Simulation summary

YScO3 in P2/m | HSEsol | theoretical E_g 5.08 eV; vs experiment: YScO3 (phase not stated): band gap = 5.8 eV (film, co-sputtered on Ge)
soda niter (NaNO₃), -3% (0001) biaxial strain, out-of-plane dimension fixed | HSE03 | theoretical E_g 4.67 eV
GaIn₂Sb₂As in Imm2 | PBEsol | minimum optical phonon frequency ω_min at the Γ point (imaginary modes negative) 36.06 1/cm
AlInNSb in P3m1, uniaxially strained by -1% along [0001] | LDA | electronic DOS in a window of about ±0.2 eV centered on the Fermi energy 0.218 states/eV per atom | strain energy E_s 0.706 meV per atom | stress along the uniaxial loading direction (positive for tension) -1.261 GPa
Hg₃Cd₅Te₈ in Cm | Stillinger-Weber (force field) | minimum optical phonon frequency ω_min at the Γ point (imaginary modes negative) 31.03 1/cm
HfSiO₄ in P2₁, -3% (001) biaxial strain | B3LYP+D3(BJ) (remark: doubtful: it includes the strain energy of another functional's geometry) | strain energy E_s -5.067 meV per atom
Ge₃Si₃N₈ in Pm, applied [100]–[010] shear of +3% | PBE | CBM effective mass 0.40 m_e
C in P43212 | GW (G₀W₀@PBE) | theoretical smallest valence-to-conduction band gap at the same k-point 6.855 eV; vs experiment: C (diamond, Fd-3m): smallest direct gap = 7.3 eV (Γ25'v to Γ15c)